Simulation summary

SnPtSSe3 (space group P3m1), neutral vacant platinum site (Va_Pt), 24-atom cell, from the pure elements | PBE+D3(BJ) | formation enthalpy 3.22 eV
Nb2CAs MAX phase, neutral arsenic self-interstitial (As_i), 32-atom cell, from the pure elements | LAK (remark: doubtful: it includes the strain energy of another functional's geometry) | formation enthalpy 7.45 eV
MgGaAlSe4 (space group I-4), neutral gallium on the aluminum site (Ga_Al), 35-atom cell, from the pure elements | PET-OMAD-S (machine-learned potential) | formation enthalpy 0.63 eV
Ga2Al2P3Sb (space group R3m), neutral vacant antimony site (Va_Sb), 32-atom cell, from the pure elements | PET-MAD-S 1.6+D3(BJ) (machine-learned potential) | formation enthalpy 2.02 eV
BaAlBO3F2 (space group P-62c), neutral vacant barium site (Va_Ba), 48-atom cell, from the pure elements | DFT (LDA) (remark: doubtful: it includes the strain energy of another functional's geometry) | formation enthalpy 12.20 eV
ordered GaTe0.75S0.25 (space group P3m1), neutral vacant sulfur site (Va_S), 32-atom cell, from the pure elements | vdW-DF2 (remark: doubtful: it includes the strain energy of another functional's geometry) | formation enthalpy 2.71 eV
PtAgCu3 (space group R3m), neutral silver on the platinum site (Ag_Pt), 35-atom cell, from the pure elements | PET-OMAD-S (machine-learned potential) | formation enthalpy 0.61 eV
MgZn2O3 (space group P3m1), neutral vacant oxygen site (Va_O) (next to 4 Zn), under +0.75% of biaxial strain in the (0001) plane ({111} on the underlying cubic axes), 24-atom cell, from the pure elements | DFT (LDA) (remark: doubtful: it includes the strain energy of another functional's geometry) | formation enthalpy 4.78 eV
α-NaH2N, neutral sodium self-interstitial (Na_i), 32-atom cell, from the pure elements | DFT-r2SCAN | formation enthalpy 0.96 eV
TiSi3O8 (space group Cmmm), neutral Ti-on-Si antisite (site 2 of 2), 24-atom cell, from the pure elements | DFT-r2SCAN (remark: doubtful: it includes the strain energy of another functional's geometry) | formation enthalpy -0.85 eV
ZrSnS3Se (space group P3m1), neutral vacant selenium site (Va_Se), 24-atom cell, from the pure elements | optB88-vdW (remark: doubtful: it includes the strain energy of another functional's geometry) | formation enthalpy 0.98 eV
Li7Pb2 (space group Cmmm), neutral Li vacancy (site 1 of 6), 36-atom cell, Pb-rich | MACE-MPA-0 (machine-learned potential) | formation enthalpy 0.29 eV
ferroelectric lithium metaniobate, neutral vacant niobium site (Va_Nb), 40-atom cell, from the pure elements | DFT-PBE (remark: doubtful: it includes the strain energy of another functional's geometry) | formation enthalpy 16.90 eV
W2Mo2S3Se5 (space group P3m1), neutral selenium on the tungsten site (Se_W) (next to 3 S and 3 Se), 36-atom cell, from the pure elements | PBE+D3(BJ) | formation enthalpy 5.22 eV
GaAlNAs (space group R3m), neutral vacant nitrogen site (Va_N), 28-atom cell, from the pure elements | DFT-PBEsol | formation enthalpy 0.83 eV
Ba2ZrTiO6 (space group Fm-3m), neutral Ba interstitial, 30-atom cell, from the pure elements | MACE-MPA-0 (machine-learned potential) | formation enthalpy 9.67 eV
SnGe4Si (space group C2), neutral Sn vacancy, 24-atom cell, from the pure elements | PET-OMAD-S (machine-learned potential) | formation enthalpy 1.89 eV
manganese(II) molybdate (MnMoO4) (space group P2/c), neutral manganese on the molybdenum site (Mn_Mo), 24-atom cell, from the pure elements | DFT-r2SCAN (remark: not the ground state) | formation enthalpy -0.32 eV
Si2GeC (space group P1), neutral carbon on the silicon site (C_Si) (site 4 of 6), 36-atom cell, from the pure elements | PW91 (remark: doubtful: it includes the strain energy of another functional's geometry) | formation enthalpy 2.71 eV
zinc-blende indium monophosphide, neutral vacant phosphorus site (Va_P), 32-atom cell, In-rich | DFT-PBE | formation enthalpy 2.18 eV
LiSb (space group P4/mmm), neutral Sb vacancy, 32-atom cell, Li-rich | DFT-r2SCAN (remark: doubtful) | formation enthalpy -0.62 eV
ordered Sc0.75Al0.25N (space group R-3m), neutral vacant nitrogen site (Va_N) (next to 3 Al and 3 Sc), 32-atom cell, from the pure elements | DFT-PBEsol | formation enthalpy 3.18 eV
cobalt(II,III) sulfide (Co3S4) (space group I41/amd), neutral vacant cobalt site (Va_Co) (4-fold site), 28-atom cell, Co-rich | PET-OMat-S (machine-learned potential) | formation enthalpy 1.34 eV
W2SSeTe2 (space group P3m1), neutral hydrogen interstitial (H_i), 24-atom cell, from the pure elements | MACE-MPA-0 (machine-learned potential) (remark: doubtful: it includes the strain energy of another functional's geometry) | formation enthalpy 0.50 eV